Calculated properties

With PBEsol, we obtain for the (100) surface of Co-In compound CoIn2 (Fddd, #70) (5.2 Å film) a surface energy of 1.04 J/m2.
With PET-OMAD-S (machine-learned potential), we obtain for the (010) surface of Ti-Mo compound TiMo3 (Immm, #71) (4.4 Å film) a surface energy of 2.68 J/m2.
Calculations on the (100) surface of CuScOS (P4/nmm, #129) (3.6 Å film) with r²SCAN yield a surface energy of 0.70 J/m2.
With PET-OMat-S (machine-learned potential), we obtain for the (100) surface of Ca4GeS5 (I4, #79) (4.4 Å film) a surface energy of 0.53 J/m2.
With PET-OMat-S (machine-learned potential), we obtain for the (10-10) surface of BaMg2FeH8 (barium magnesium iron hydride) (P-3m1, #164) (3.9 Å film) a surface energy of 0.43 J/m2.
Calculations on the (010) surface of ordered CdS0.25Se0.75 (C2/m, #12) (3.9 Å film) with LDA (remark: doubtful: it includes the strain energy of another functional's geometry) yield a surface energy of 0.57 J/m2.
With LDA, we obtain for the (11-20) surface of Mo-Rh-Co compound MoRhCo2 (P3m1, #156) (6.6 Å film) (remark: doubtful: it includes the strain energy of another functional's geometry) a surface energy of 3.11 J/m2.
With LDA, we obtain for the (001) surface of SnGeO4 (C2/m) (7.4 Å film) (remark: doubtful: it includes the strain energy of another functional's geometry) a surface energy of 0.74 J/m2.